Sc3GaAl2N6 in P-3m1, no. 164, at the lattice parameters of Sc3InAl2N6 by DFT-r2SCAN => calculated band gap 1.46 eV
B2PAs in Pmc2_1, no. 26 by DFT-HSE06 => calculated band gap 1.53 eV
Hf3TaC4 in Pmmm, no. 47 by PET-OMat-S (machine-learned potential) => bulk modulus 250 GPa
SrMg5As4 in P-3m1 by PET-OMAD-S (machine-learned potential) => elastic constant C44 30.83 GPa, Poisson's ratio (Hill average) 0.268, longitudinal speed of sound in a polycrystal 4.881 km/s, transverse speed of sound in a polycrystal 2.748 km/s, elastic Debye temperature 321.2 K
BaSrZnAs2 in Cmc2_1, no. 36 by DFT-PBEsol => calculated band gap 0.46 eV
VTaCSe2 in P3m1, no. 156 by rVV10 => bulk modulus 69 GPa
LaPdGa2Si in Imm2 by DFT-PBEsol => energy of formation -0.78 eV/atom
ordered In0.25Al0.75P0.25Sb0.75 in Pmm2, no. 25 by DFT-PBEsol => energy of formation -0.16 eV/atom
Ti4AgAl3 in I4/mmm, no. 139 by DFT-PBEsol => bulk modulus 122 GPa
La2Zr2O5S2 in I4/mmm, no. 139, P = 6 GPa by DFT-r2SCAN => volume 17.3 Å³/atom
Au4O3 in I41/amd by DFT-HSE06 => calculated band gap 0.00 eV
MoZnInF6 in P312, no. 149 by DFT (LDA) => net moment 0.33 μB/atom
Ba3OS2 in P-3m1, no. 164 by DFT-PBEsol => elastic constant C13 37.68 GPa, elastic constant C33 82.98 GPa, elastic constant C44 34.45 GPa, Poisson's ratio (Hill average) 0.307, longitudinal speed of sound in a polycrystal 4.109 km/s, transverse speed of sound in a polycrystal 2.168 km/s
Cd3HgZn2Te6 in P3m1, no. 156 by HISS+SOC => mean electron mass 0.09 m_e
SrCuH4 in I4/mcm, no. 140 by DFT (LDA) => density of states within about 0.4 eV of the Fermi level 0.304 states/eV per atom
ordered Cd0.4Hg0.6Te in R3m, no. 160 by DFT-PBEsol => volume 34.4 Å³/atom
HgPbS2 in P-4m2, no. 115 by DFT-PBEsol => volume 29.8 Å³/atom
ScAlSe2O6F2 in Pm, no. 6 by HSE06+BSE => binding energy of the lowest direct exciton 1.288 eV, energy of the lowest bright exciton 3.986 eV, refractive index at 589 nm with excitons 1.895
MnSnN2 in I-42d, no. 122, at the lattice parameters of ZnSnN2 by PET-OMat-S (machine-learned potential) (remark: without LO-TO splitting) => top optical phonon 605 cm-1
LaNi4Ag in F-43m by DFT-r2SCAN => lowest optical phonon at the zone centre (negative if imaginary) 105.3 cm⁻¹
WSi2C3 in Imm2, no. 44, uniaxially strained by +1.5% along [001] by DFT-r2SCAN => longest distance from Si to its first shell of neighbours 1.906 Å, mean transverse strain -0.455 %
Sn3S5Se in P31m, -0.75% biaxial strain in the (0001) plane by HSE06+D3(BJ) => calculated band gap 2.09 eV
Co2NiSi3P6 in C2, no. 5, biaxial ε∥ = +1.2%, (010) plane by DFT-HSE06 (remark: doubtful) => calculated band gap 0.31 eV
Cu2ZnBr4 in I-42m, no. 121 by GFN1-xTB (tight binding) => shear modulus (Hill average) 7.93 GPa, Young's modulus (Hill average) 20.82 GPa, elastic constant C11 23.02 GPa, elastic constant C12 14.55 GPa, elastic constant C13 15.89 GPa